Calculated properties

According to mBEEF, copper metasilicate (CuSiO3) (space group Pmma) (remark: not the ground state) has a maximum atom-resolved spin moment of 0.717 Bohr magnetons.
At the v2-sregTM level, gold replacing aluminum in Al1 Pd2 (space group Pnma) (1 out of 8) shows a density of states within about 0.4 eV of the Fermi energy of 0.369 states/eV per atom.
At the r2SCAN+rVV10 level, the neutral lutetium vacancy in Lu1 O3 Y1 (space group R3c) (30-atom supercell) shows a total spin moment ms of the cell of 3 Bohr magnetons and a maximum atom-resolved spin moment of 0.708 Bohr magnetons.
According to rev-vdW-DF2, tungsten replacing titanium in Hf2 In1 N1 Ti1 (space group P4/mmm) (1 out of 6) (remark: doubtful: it includes the strain energy of another functional's geometry) has an energy of substitution of 1.7 eV.
According to rVV10, a two-dimensional crystal of Hf1 Pt2 S2 Se4 (space group C2/m) (2 layers thick) has an electron affinity (EA) of 4.8 eV.
According to DFT-LDA, the (11-20) surface of NiCu4Al2 (space group R3m) (5.3 Å film) (remark: doubtful: it includes the strain energy of another functional's geometry) has a surface energy of 2.0 J/m2.
At the DFT-LDA level, a neutral Ga-on-Te antisite (site 2 of 3) in Ga4Se3Te3 (space group Cm) (30-atom cell) (remark: doubtful) shows a total spin moment ms of the cell of 0.251 Bohr magnetons and a maximum atom-resolved spin moment of 0.045 Bohr magnetons.
According to HSE, strontium replacing potassium in As2 K1 (space group C2/m) (1 out of 12) has a calculated largest Eg near the Fermi energy of 0.554 eV and a calculated occupied-unoccupied gap of 0.000 eV.
At the SOGGA11 level, a neutral hydrogen interstitial in Al1 Au2 Ba1 Ga1 (space group I-4m2) (25-atom supercell) shows a density of states within about 0.4 eV of the Fermi energy of 0.489 states/eV per atom.
At the PBEsol+D3(BJ) level, NaHClBr (space group Cm) shows a calculated electronic band gap of 4.5 eV.
At the MACE-MPA-0 (machine-learned potential) level, Al1 Fe2 Si1 (space group P4/mmm) shows a modulus of rigidity (Hill average) of 129.3 GPa, a modulus of elasticity (Hill average) of 325.7 GPa, a second-order elastic constant C11 of 367.4 GPa, a second-order elastic constant C12 of 151.5 GPa, a second-order elastic constant C13 of 159.6 GPa and a second-order elastic constant C33 of 356.1 GPa.
At the GGA-PBEsol level, the neutral gallium vacancy in Ga6 La1 Y2 (space group P-31m) (27-atom supercell) shows a density of states within about 0.4 eV of the Fermi energy of 0.579 states/eV per atom.
According to vdW-DF3-opt1, a two-dimensional crystal of S4 Sn1 W1 (space group Pmmn) (2 layers thick) has an electron work function of 6.1 eV.
At the DFT-LDA level, a two-dimensional crystal of S3 Se1 Sn1 Ti1 (space group Pm) (1-layer) (remark: doubtful) shows an electron affinity (EA) of 5.8 eV.
At the r2SCAN+rVV10 level, the (110) facet of Al4 Cu1 (space group I4/mmm) (film 8.0 angstroms in thickness) (remark: doubtful) shows a density of states within about 0.2 eV of the Fermi energy of 0.325 states/eV per atom.
At the vdW-DF-C09 level, ordered CaPtSi0.5Ge2.5 (space group Amm2) shows a density of states within about 0.4 eV of the Fermi energy of 0.316 states/eV per atom.
According to GGA-PBEsol, Ag1 Cu5 Sr6 Zn6 (space group P-6) (remark: doubtful: the cell and its end members may not have kept one structure) has a mixing energy relative to SrAgZn and SrCuZn in the P-62m structure of 0.295 meV/atom.
At the PET-MAD-S 1.6 (machine-learned potential) level, calcium replacing lanthanum in Al6 Cu1 La2 Si4 (space group R-3m) (1 out of 8) shows an energy of substitution of 0.6 eV.
At the mBEEF level, Al6AsSb5 (space group C2) (remark: doubtful: it includes the strain energy of another functional's geometry) shows a heat of formation of -0.3 eV/atom.
According to MACE-MPA-0 (machine-learned potential), Hf1 Ir2 Sc1 (space group Immm) (remark: doubtful: it relaxed to a cell whose proportions differ from the given one's by over 8%) has a bulk elastic modulus of 171 GPa.
At the r²SCAN level, Br substituting for O (4-fold site) in PbO2 (space group Pnma) (1 in 16) shows an energy of substitution of 2.1 eV.
At the HSE level, the (001) facet of In1 La4 Rh1 (space group C2/c) (film 5.6 angstroms in thickness) shows a calculated electronic band gap of 0.0 eV.
At the GGA-PBEsol level, the (100) facet of silver nickelate (AgNiO2) (space group C2/m) (film 5.2 angstroms in thickness) shows an electron affinity (EA) of 5.2 eV.
According to DSH, germanium replacing tungsten (5-fold site) in alpha-La2W2O9 (1 out of 4) (remark: doubtful) has a calculated largest Eg near the Fermi energy of 3.392 eV.
According to PET-MAD-S 1.6 (machine-learned potential), B2 W3 (space group P4/mbm) has a bulk elastic modulus of 278 GPa.
According to r²SCAN, a neutral yttrium self-interstitial in P5 Sc1 Y4 (space group I4/m) (30-atom supercell) has a largest host-atom relaxation distance of 2.345 angstrom.
According to GGA-PBEsol, a thin (100)-oriented layer of Fe4 Ge2 Y1 (thickness ≈ 7 Å, Si substituted for the outermost Ge) has a net spin moment of 0.7 Bohr magnetons per atom.
According to HSEsol, neutral rhodium on the platinum site (4-fold site) in Ca2 Pt3 Rh1 Sn4 (space group P-4m2) (30-atom supercell) has a density of states within about 0.4 eV of the Fermi energy of 0.326 states/eV per atom.
At the mBEEF level, the (100) surface of Pd4Ge (space group Cmmm) (6.0 Å film) (remark: doubtful: it includes the strain energy of another functional's geometry) shows a surface energy of 1.2 J/m2.
At the TM level, the (10-10) facet of In3 Ir2 Mg3 Pt1 (space group P-62m) (film 13.2 angstroms in thickness) shows a calculated electronic band gap of 0.0 eV.
At the HISS level, the (110) surface of RhCoZnSn (space group F-43m) (6.4 Å film) (remark: doubtful) shows a net spin moment of 0.5 Bohr magnetons per atom.
At the r²SCAN level, Fe1 Mn10 Os1 (space group P1) shows a volume of 11 Å³ per atom.